DFT results

bare Mo(110) surface, reaction BuCN → C5H8N* + H* (by C-H scission; BuCN = pentanenitrile), cell footprint 1.12 nm², gas pressure set to 10 Pa
functional: transition-state theory on optB88-vdW//r2SCAN+rVV10
remark: r2SCAN+rVV10 missed its lab check on sticking probabilities; assumes that the H is carried off
log10 of net reaction events per site per second at 150 °C, disregarding competing reactions: 3.7
log10 of net reaction events per site per second at 250 °C, disregarding competing reactions: 4.4
log10 of net reaction events per site per second at 350 °C, disregarding competing reactions: 4.4
log10 of net reaction events per site per second at 450 °C, disregarding competing reactions: 4.3

a free-standing (011) film of 8 cation layers cut from monoclinic (P21/c) Hf0.5Zr0.5O2, Hf and Zr in alternate planes, with 5 H2O taken up on each face per 38 Å² cell
functional: LDA on r2SCAN+rVV10 geometries
remark: not checked against measurements; some molecules are loosely bound and turn easily; sensitive to the arrangement of H
absolute value of the vacuum-level discontinuity across the film: 0.00 eV

amorphous SiO2 surface with an OH density of 4.1 nm⁻², reaction O-H* + WCl5 → O-WCl4* + HCl at a full inhibitor layer of (dimethylamino)trimethylsilane (bound by SiMe3(NMe2) + H* → SiC3H9* + C2H7N; 2.8 per nm²), less one molecule per cell,, A = 1.45 nm² per cell
functional: rev-vdW-DF2//r2SCAN+rVV10
remark: not checked against measurements; from a constrained structure, not a true saddle; one patch of a glass that a learned potential made; the slab has a lower form
ΔE‡ relative to the separated reactants: 0.09 eV
energy barrier with respect to the adsorbed state: 0.74 eV
ΔE_TS = E_TS(with inhibitor) − E_TS(without inhibitor), best site on each surface: 0.45 eV

amorphous InGaZnO4, Ga atom (with a share of the trapped electrons; neighbours O at 1.92, 1.93, 1.95 and 2.02 Å; nearest metal Zn at 3.07 Å; 1.85 Å from the defect) at an O vacancy (charge 0; the missing O was bonded to 3 In and 1 Ga; nearest metals Ga at 1.8 Å, In at 2.0 Å, In at 2.3 Å, In at 2.6 Å and Ga at 3.6 Å)
functional: r2SCAN meta-GGA
remark: such values missed their lab check; a learned potential made the glass; it may ionize in a larger cell; the sign means little, as η is near 1
C_Q (e²qQ/h) of ⁷¹Ga: 14.2 MHz
quadrupolar asymmetry parameter η_Q: 0.90

antipolar orthorhombic Pbca Hf0.5Zr0.5O2 with a magnesium cation fraction of 3.12% and a compensating oxygen-vacancy concentration of 1.56% of O sites, film constrained in plane to the (111) net of the polar phase, biaxially strained by -1%, own lowest-energy orientation, alloy modeled by one Zr16Hf15MgO63 SQS
functional: DFT (PBEsol)
remark: not checked against measurements
energy difference from the polar Pca2_1 film, E − E_film(Pca2_1): -13.6 meV per formula unit

the (314) twin boundary in C11b MoSi2
functional: r2SCAN meta-GGA
largest interstitial void radius, measured to the nearest nucleus: 2.29 Å

gas-phase DI channel e⁻ + TiCl2Br → 2e⁻ + TiClBr⁺ + Cl
functional: B2GP-PLYP-D3(BJ)//ωB97X-D3(BJ)
remark: not checked against measurements
0 K thermochemical limit for the reaction: 12.49 eV

amorphous HfO2 surface with an OH density of 6.7 nm⁻², MoCl5 adsorbed on a full inhibitor layer of acetic acid (bound by AcOH + OH* → C2H3O2* + H2O; 6.7 per nm²), A = 1.19 nm² per cell
functional: rev-vdW-DF2//r2SCAN+rVV10
remark: not checked against measurements; one patch of a glass that a learned potential made
energy change on adsorption of the intact molecule (negative if bound): -1.18 eV

gas-phase dissociation GeCl3(Me-amd) → GeCl3 + Me-amd, Me-amd: N,N'-dimethylacetamidinato
functional: B2GP-PLYP-D3(BJ)//ωB97X-D3(BJ)
remark: not checked against measurements
dissociation energy at 0 K: 3.54 eV

NiO on Ni(111)
functional: RPBE//rev-vdW-DF2
remark: the same calculation in rev-vdW-DF2 missed its lab check on binding energies
harmonic-oscillator adsorption free energy at 10 Pa, 200 °C: -1.86 eV
harmonic-oscillator adsorption free energy at 10 Pa, 300 °C: -1.60 eV
harmonic-oscillator adsorption free energy at 10 Pa, 400 °C: -1.35 eV

amorphous Ga-Zn oxide (Ga:Zn = 1:5), O atom (bonded to 1 Ga and 3 Zn; 3.00 Å from the defect) at interstitial H (charge -1; as H on metal; nearest metals Zn at 1.6 Å, Zn at 1.8 Å, Zn at 1.9 Å, Zn at 3.3 Å and Zn at 3.4 Å)
functional: LAK on r2SCAN geometries
remark: such values missed their lab check; a learned potential made the glass; usually not the lowest form at this charge
¹⁷O quadrupolar coupling constant C_Q: -2.73 MHz

initially bare Cu(100), after adsorbing 11.8 N per nm², removal of one surface atom as Cu(g), 1.01 nm² cell
functional: RPBE//r2SCAN+rVV10
remark: not checked against measurements; an upper bound; the slab may be too thin
removal energy at the easiest site found, with any ligands taken from the surface: 2.96 eV

3-layer stack of H-MoTe2 in AbA BcB CaC stacking, site order bottom to top, uppercase = anion, E_ext = D/ε0 along +z (up), fixed ions, ΔV = V_vac(top) − V_vac(bottom), bare E_ext drop excluded
functional: DFT-LDA
remark: not checked against measurements
electrostatic potential difference at 2 V/nm (above minus below, excluding the applied field's own drop): 3658.8 mV

Ti at the (11-23)[1-100] symmetric tilt grain boundary in hcp Ru, with 1.21 solute atoms per square nanometre
functional: DFT (PBEsol)
remark: the same calculation in r2SCAN missed its lab check
solute segregation energy from its most stable site in bulk Ru to the most favourable segregation site (negative for exothermic segregation): -0.86 eV

bare W(110), reaction Hf(NMe2)4 → C8H23HfN4* + H* (by C-H scission; Hf(NMe2)4 = tetrakis(dimethylamido)hafnium) at a full inhibitor layer of 1,3-dimethylimidazol-2-ylidene (bound by IMe → C5H7N2* + ½ H2; 3.4 per nm²), 1.48 nm² cell, gas at 10 Pa
functional: transition-state theory on rev-vdW-DF2//r2SCAN+rVV10
remark: not checked against measurements; with estimated vibrations
Arrhenius activation energy of the reaction from the adsorbed state at 250 °C: 1.49 eV
log10 k_fwd (k_fwd in s⁻¹, adsorbed reactant) at 250 °C: -5.8
log10 of the backward rate constant (s⁻¹) at 250 °C: 6.6
lg of the reactive collision probability at the surface at 250 °C: -20.3

equilibrium in water between reactants [TaF4(OH)2]⁻ + HF and products [TaF5(OH)]⁻ + H2O
functional: r2SCAN-D4/SMD//B3LYP-D4 with 12 explicit outer waters
remark: not checked against measurements, and ωB97M-V/SMD's mean absolute error on binding constants is 1.8 log units
decadic logarithm of K_eq at 25 °C: 2.7